aminated (001) surface of monoclinic HfO2 with bridging NH2 and OH densities of 3.8 and 3.8 nm⁻², respectively, MoO2Cl2 adsorbed, at a gas pressure of 10 Pa, in a 1.06 nm² simulation cell; transition-state theory on optB88-vdW//r2SCAN+rVV10 (remark: not checked against measurements; the slab has a lower form); log10 θeq of the intact molecule at 250 °C, neglecting reactions 0.0
bare (100) face of TiN, H2 adsorbed on a full inhibitor layer of ethanethiol (bound by EtSH → C2H5S* + ½ H2; 5.0 per nm²), at a gas pressure of 10 Pa, in a 1.78 nm² simulation cell; transition-state theory on rev-vdW-DF2//r2SCAN+rVV10 (remark: r2SCAN+rVV10 missed its lab check on layers' densities and losses); log10 θeq of the intact molecule at 250 °C, neglecting reactions -10.7
clean (110) surface of tungsten, isopropoxodimethylaluminium adsorbed on a full inhibitor layer of aniline (bound by aniline → C6H6N* + ½ H2; 2.7 per nm²), less one molecule per cell,, at a gas pressure of 10 Pa, in a 1.48 nm² simulation cell; transition-state theory on rev-vdW-DF2//r2SCAN+rVV10 (remark: not checked against measurements; with estimated vibrations); log10 θeq of the intact molecule at 250 °C, neglecting reactions 0.0